Computed values

* Ti₂Zr₂C₃ [C2/m], (010) face, film 6.5 angstroms in thickness: HSE06 computed band gap 0.00 eV
* Pt₄S₆TeSe [Cm]: rev-vdW-DF2 computed band gap 0.00 eV
* Zn₃CdSe₂Te₂ [Cm]: HISS computed band gap 1.85 eV
* CuLa₃ [Pnma], (100) face, film 3.5 angstroms in thickness: HSE06 computed band gap 0.00 eV